Ni₃CoSi₈ [C2/m, monoclinic] | LDA | length of lattice vector a 12.50 Å | cell length b 3.773 Å | c-axis length 6.512 Å | crystallographic density Dx 5.052 g cm⁻³ | average nearest-neighbour interatomic distance 2.289 Å | β angle of the conventional unit cell 100.2 deg
Bi₂Te₂S, free-standing 2D crystal, 180°-twisted bilayer, Te-on-Te stacking | r²SCAN+D3(BJ) | length of lattice vector a 4.240 Å | average nearest-neighbour interatomic distance 3.015 Å | separation of the outermost nuclei along the surface normal 18.13 Å | vertical separation of the two layer centers 11.08 Å
TaSSe, free-standing 2D crystal | PBE+D3(BJ) | length of lattice vector a 3.375 Å | average nearest-neighbour interatomic distance 2.514 Å | separation of the outermost nuclei along the surface normal 3.244 Å
SnGeSe₂ [Cmc2₁, orthorhombic] | GGA-PBEsol | length of lattice vector a 5.776 Å | cell length b 5.804 Å | c-axis length 11.70 Å | crystallographic density Dx 5.913 g cm⁻³ | average nearest-neighbour interatomic distance 2.691 Å | mean bond length at the Se site for 6-fold coordination 2.912 Å
SnS₂, free-standing 2D crystal | PBE+D3(BJ) | length of lattice vector a 3.662 Å | average nearest-neighbour interatomic distance 2.583 Å | separation of the outermost nuclei along the surface normal 2.969 Å
SnCuAg [I4/mmm, tetragonal] | r²SCAN | length of lattice vector a 4.184 Å | c-axis length 12.63 Å | crystallographic density Dx 8.715 g cm⁻³ | average nearest-neighbour interatomic distance 2.712 Å | mean bond length at the Ag site for 9-fold coordination 2.827 Å
SnSiC₂ [P6₃mc, hexagonal] | GGA-PBE | length of lattice vector a 3.342 Å | c-axis length 11.05 Å | crystallographic density Dx 5.311 g cm⁻³ | average nearest-neighbour interatomic distance 1.966 Å | mean bond length at the Si site for 4-fold coordination 1.978 Å
CoPtNi2 [P2/m] | GGA-PBEsol | length of lattice vector a 4.373 Å | cell length b 2.594 Å | c-axis length 4.387 Å | crystallographic density Dx 13.11 g cm⁻³ | average nearest-neighbour interatomic distance 2.542 Å | β angle of the conventional unit cell 109.0 deg
NiRuGeSi [Pm, monoclinic] | GGA-PBE | length of lattice vector a 5.677 Å | cell length b 3.109 Å | c-axis length 6.196 Å | crystallographic density Dx 7.910 g cm⁻³ | average nearest-neighbour interatomic distance 2.377 Å | β angle of the conventional unit cell 90.11 deg
MoSe₂, free-standing 2D crystal, bilayer, parallel stacking, Se over Mo | PBE+D3(BJ) | length of lattice vector a 3.283 Å | average nearest-neighbour interatomic distance 2.529 Å | separation of the outermost nuclei along the surface normal 9.712 Å | vertical separation of the two layer centers 6.361 Å
PtClBr, free-standing 2D crystal, double layer, interlayer rotation 180°, Br at the Pt top site | PBE+D3(BJ) | length of lattice vector a 3.769 Å | average nearest-neighbour interatomic distance 2.566 Å | separation of the outermost nuclei along the surface normal 8.195 Å | vertical separation of the two layer centers 5.432 Å
VAlSe₄ [P2/m, monoclinic] | PBE+D3(BJ) | length of lattice vector a 5.775 Å | cell length b 3.393 Å | c-axis length 6.190 Å | crystallographic density Dx 5.393 g cm⁻³ | average nearest-neighbour interatomic distance 2.483 Å | β angle of the conventional unit cell 90.25 deg